First-principles data

* o-HfO2(100)/a-SiO2 heterostructure, O atom (bonded to 3 Hf at 2.03 to 2.16 Å; 5.7 Å into the orthorhombic HfO2 from the interface) in a stack: PBEsol ΔSCF on HSE06 geometries (remark: atoms' shifts narrowly missed their lab check; one small model of the interface) O 1s photoelectron peak shift in binding energy, zeroed at the mean line within the orthorhombic HfO2 film -0.22 eV, initial-state part of the O 1s shift (relative to the mean line inside the orthorhombic HfO2) -0.18 eV, final-state (screening) part of the O 1s shift (relative to the mean line inside the orthorhombic HfO2) -0.04 eV
* aqueous-phase Si-N cleavage by HF + AcOH in Si(NHSiH3)2F-NHSiH3 (SiN cluster model), extra explicit H2O: 3, etchant: 1 mol/L, preassociated, mechanism: associative: LC-ωPBE-D3(BJ)/SMD//B3LYP-D4 (remark: this method missed its lab check) free energy of the product complex with respect to the isolated reactants at 25 °C -32.6 kJ/mol
* a free-standing (100) film of 8 cation layers cut from anatase (I41/amd) TiO2, 2×1 cell, with 7 H2O taken up on each face per 72 Å² cell: r2SCAN+rVV10 (remark: not checked against measurements; these methods wrongly put other TiO2 phases below rutile) energy above the bulk rutile polymorph (P42/mnm) plus free H2O at 0 K -160.2 meV per cation, total energy of the uncleaved crystal relative to that of bulk rutile (space group P42/mnm) -4.3 meV per cation
* the aqueous equilibrium [GeF4(H2O)2] + F⁻ ⇌ [GeF5(H2O)]⁻ + H2O: PBE0-D3(BJ)/SMD//B3LYP-D4 with 12 explicit outer waters (remark: the same calculation in ωB97M-V/SMD missed its lab check; the method's mean absolute error on like measurements is 2.2 log units) lg K for complex formation at 25 °C 1.8
* reaction Rh(acac)(CO)2* + H* → Rh(CO)2* + Hacac* on Al/Rh-terminated RhAl(110), Hacac: acetylacetone (enol), acac: acetylacetonate: optB88-vdW//rev-vdW-DF2 (remark: the same calculation in rev-vdW-DF2 missed its lab check; the saddle is only one stage's, and another may be higher; DFT didn't follow the whole path) activation energy E_a (reference: reactants adsorbed separately) 1.18 eV
* hydroxylated wz-ZnO(0001) with 5.6 bridging OH per nm², reaction O-H* + In(NMe2)3 → O-In(NMe2)2* + HNMe2 (first ligand exchange), A = 1.08 nm² per surface cell: rev-vdW-DF2//r2SCAN+rVV10 (remark: not checked against measurements; the polar slab has an unscreened field) reactant adsorption energy (negative if bound) -2.57 eV, energy of the separated products relative to the separated reactants -2.11 eV, energy of reaction from isolated reactants to adsorbed products, before any product desorbs -2.65 eV, energy needed to release the adsorbed product into the gas phase 0.53 eV
* Ir [Fm-3m], free-standing 1.69 nm diameter [110] nanowire, 43 atoms per repeat, 300 K, current along the wire: PBEsol + non-self-consistent spin-orbit coupling on rescaled r2SCAN geometries (remark: not checked against measurements; the k-mesh may miscount a channel) conductance in the ballistic limit 37.5 G₀, ballistic electrical conductance divided by cross-section area 1.30 ×10¹⁵ S/m², ratio of ballistic conductance per cross-sectional area to that of the bulk 0.669, conductivity relative to bulk at the same constant relaxation time 0.386
* InGaZnO4:Tl (R3m) at a doping concentration of 7.7×10²⁰ cm⁻³ (6.25% of In replaced), Ga and Zn ordered into separate layers, periodic impurities in the neutral charge state, lattice vectors from r2SCAN before doping, SOC off: LAK on r2SCAN geometries (remark: not checked against measurements) root-mean-square matrix element for electron scattering by dopants, multiplied by the cell volume, at wavevector transfer 0.60 Å⁻¹ and 1.09 eV from the band edge 140 eV Å³
* Si(001)-(2×1):H at an in-plane strain of +3.0%, reaction Si2H6(g) + H* → SiH3* + SiH4(g) (exchange with a surface group; the molecule's Si atom gives one of its own H atoms to the leaving group, and takes the surface's) at a surface Si atom, A = 2.51 nm² per surface cell: transition-state theory on r2SCAN+rVV10 (remark: not checked against measurements) decadic logarithm of the rate per available site in 1/s, from the gas phase over the barrier, at 1 Torr and 400 °C -9.2, decadic logarithm of the rate per available site in 1/s, from the gas phase over the barrier, at 1 Torr and 600 °C -6.4, decadic logarithm of the rate per available site in 1/s, from the gas phase over the barrier, at 1 Torr and 800 °C -4.6, decadic logarithm of the rate per available site in 1/s, from the gas phase over the barrier, at 1 Torr and 1000 °C -3.4, log10 k (s⁻¹) for barrier crossing from the adsorbed state, 400 °C -1.2, log10 k (s⁻¹) for barrier crossing from the adsorbed state, 600 °C 2.1
* a-Si3N4 with 4.3 NH2/nm² and 4.3 NH/nm², phenol adsorbed, 1.16 nm² periodic slab, gas held at 10 Pa: transition-state theory on r2SCAN+rVV10 (remark: not checked against measurements; one patch of a glass that a learned potential made; the slab has a lower form) log10 θ_eq of the intact molecule at 250 °C, neglecting reactions -3.7
* reaction CH* → C* + H* on Si-terminated HfSi(210) (axes b < c < a): harmonic transition-state theory on RPBE//rev-vdW-DF2 base-10 logarithm of the forward reaction rate constant in s⁻¹ at 200 °C -4.7, base-10 logarithm of the forward reaction rate constant in s⁻¹ at 300 °C -1.6, base-10 logarithm of the forward reaction rate constant in s⁻¹ at 400 °C 0.6
* yttrium-doped ZrO2, antipolar orthorhombic phase (Pbca), 6.25% of cation sites doped, 1.56% of oxygen sites vacant as compensation, epitaxially strained to the (001) plane of the polar phase at +3% biaxial strain, in its own lowest-energy orientation, single Zr30Y2O63 SQS: r2SCAN+rVV10 average QTAIM atomic charge of Y 2.24 e, average QTAIM atomic charge of Zr 2.68 e, average QTAIM atomic charge of O -1.35 e
* tetragonal (P42/nmc) Hf0.5Zr0.5O2 with Y on 6.25% of the cation sites and compensating vacancies on 1.56% of the O sites, clamped to the polar phase's (111) plane at +3% biaxial strain, in its own lowest orientation, one quasi-random Hf15Zr15Y2O63 cell: r2SCAN+rVV10 (remark: the tetragonal cell is distorted, and is tetragonal only on average) average transverse effective charge Z*_T of Y 3.98 e, average transverse effective charge Z*_T of Hf 5.18 e, average transverse effective charge Z*_T of Zr 5.29 e, average transverse effective charge Z*_T of O -2.62 e
* polar orthorhombic (Pca2_1) HfO2, Al on 6.25% of cation sites, Y on 6.25% of cation sites, compensating O vacancies on 3.12% of O sites, no applied stress, one SQS realization with cell contents Hf28Al2Y2O62: r2SCAN meta-GGA (remark: the polar phase is strongly distorted; the cell is held, and may deform if free) ⟨ε^S⟩, static relative permittivity 26.8, ε_aa(0) at fixed strain, a being the long axis 19.4, constant-strain static dielectric constant, b-axis component 29.1, clamped static relative permittivity along the polar axis c 31.8
* amorphous SiO2 with 4.1 OH per nm², O atom (in a molecule with no bond to the surface; bonded to C and Si; accepting an H bond from O) of intact adsorbed SiMe3(OMe), coverage 0.69 per nm²: PBEsol ΔSCF on r2SCAN+rVV10 geometries (remark: not checked against measurements; one small patch, and a learned potential made the glass; the surface is metastable, as it has a lower form) core-level O 1s binding-energy shift (relative to O bonded to C and Si in gaseous SiMe3(OMe)) 0.06 eV
* cubic boron arsenide [F-43m], substitutional Hf impurity at the B site (Hf_{B}): DD-RSH-CAM distance between Hf and its nearest neighbor As in the +1 charge state 2.40 angstrom, Hf dopant offset from the lattice site at q = +1 1.06 angstrom, distance between Hf and its nearest neighbor B in the 0 charge state 2.38 angstrom, Hf dopant offset from the lattice site at q = 0 1.53 angstrom, distance between Hf and its nearest neighbor B in the -1 charge state 2.19 angstrom, Hf dopant offset from the lattice site at q = -1 1.95 angstrom